Calculated properties

[r2SCAN+rVV10] H2O2 on O-precovered Ir(111) (quarter monolayer, fcc hollows, 2×2 periodicity), coverage 0.98 per nm², reacted: split into 2 × OH (on Ir), 1 O-O bond opened (remark: not checked against measurements; other products may be lower): reactive adsorption energy relative to the gas-phase molecule (negative = exothermic) = -3.45 eV
[vdW-DF2] SiH2 adsorbed on bare NiSi(010), in the setting Pnma, whose b is the shortest axis, coverage 0.89 per nm², intact (remark: the slab relaxes otherwise than in r2SCAN+rVV10; the thin slab distorts; the surface is metastable, as it has a lower form; at best metastable, as a reacted form is lower in r2SCAN+rVV10; a bond of the surface opens): d_min(Si_ads-Ni_surf) = 2.31 Å